| crystal | system | functional | remark | result |
|---|---|---|---|---|
| Ru(C2H5)Cp(CO)2 adsorbed on Ru(10-11) | - | r2SCAN+rVV10//rev-vdW-DF2 | the same calculation in rev-vdW-DF2 missed its lab check on binding energies; some starts fell apart, so it may be short-lived | adsorption Gibbs free energy ΔG<sub>ads</sub>(T, p) at T = 200 °C and p = 10 Pa, harmonic approximation -2.66 eV; adsorption Gibbs free energy ΔG<sub>ads</sub>(T, p) at T = 300 °C and p = 10 Pa, harmonic approximation -2.32 eV; adsorption Gibbs free energy ΔG<sub>ads</sub>(T, p) at T = 400 °C and p = 10 Pa, harmonic approximation -2.00 eV |
| zb-BeO:Mg with Mg on 25% of cation sites | stress-free, one quasi-random Be36Mg12O48 cell | HSE06 on r2SCAN+rVV10 geometries | this method missed its lab check | computed E<sub>g</sub> (counting any defect levels) 7.44 eV |
| anatase TiO<sub>2</sub>(101) without adsorbates | top Ti atom (originally bonded to 5 O) carrying 1 CH3COO (the surface has 1 H on its O atoms), 1.55 nm² cell | r2SCAN+rVV10 | - | Bader charge of the Ti atom 2.35 e; total Bader charge of the ligands -0.64 e; Ti atom outward displacement 0.22 Å; smallest bond length linking the titanium atom to the surface 1.82 Å; number of bonds anchoring the titanium atom to the surface that remain 5 |
| a-GaZnO (Ga:Zn = 5:1) | Ga atom (bonded to 4 O at 1.80 to 1.88 Å), defect-free, quenched sample 5 | HSE06 on r2SCAN geometries | such values missed their lab check; a learned potential made the glass | ⁷¹Ga NMR quadrupolar coupling parameter C_Q 27.0 MHz |
| adsorbate-free Au(111) surface | ordered monolayer of the alcohol C12H26O (R-OH → RO* + ½ H2, R = dodecyl), 5.49 molecules per nm², 2 per cell | optB88-vdW on rev-vdW-DF2 geometries | not checked against measurements; without the herringbone reconstruction | ΔE<sub>rxn</sub> per molecule (vs uncoated surface + gas, negative if favourable) -0.54 eV |
| protonolysis reaction AlH(CH<sub>3</sub>)Cl(g) + H<sub>2</sub>(g) → AlH<sub>2</sub>Cl(g) + CH<sub>4</sub>(g) | - | ωB97X-D3(BJ) | - | length of the reacting Al–C bond in the first reactant 1.94 Å; first-reactant Mayer bond order for the Al–C bond that undergoes reaction 1.10; Al Hirshfeld charge (first reactant) 0.55 e; length of the reacting H–H bond in the second reactant 0.76 Å; Mayer bond index of the reacting H–H bond of the second reactant 1.00 |
| reaction MoO<sub>2</sub>Cl<sub>2</sub>* → MoOCl<sub>2</sub>* + O* on Si-terminated tetragonal MoSi<sub>2</sub>(112) precovered with 4.0 N(CH<sub>3</sub>)<sub>2</sub> per nm² | 1.24 nm² cell | r2SCAN+rVV10//rev-vdW-DF2 | the same calculation in rev-vdW-DF2 missed its lab check on clean surfaces' barriers; the surface itself rearranges; it may split as it lands | energy barrier for the surface reaction from the adsorbed initial state 0.25 eV |
| α-cristobalite SiO<sub>2</sub>(101) with a single-silanol surface concentration of 4.9 × 10¹⁴ cm⁻² | reaction O-Pd(acac)* + H2 → O-PdH* + Hacac (co-reactant's ligand exchange; following O-H* + Pd(acac)2 → O-Pd(acac)* + Hacac; the grafted Pd is bonded to one O and one OH of the surface), 1.63 nm² cell | RPBE//r2SCAN+rVV10 | r2SCAN+rVV10 missed its lab check on barriers | activation energy from the adsorbed state 1.21 eV; energy of the transition state with respect to the infinitely separated reactants 1.28 eV; activation barrier for the reverse reaction, starting from the adsorbed products 0.82 eV; overall energy barrier including desorption (largest rise from any state to a subsequent one) 1.28 eV |